Simulation summary

* InCu7O4 (space group C2/m, no. 12): PBE+D3(BJ) calculated largest energy gap near the Fermi level 0.574 eV, calculated gap between the highest occupied and lowest unoccupied levels 0.574 eV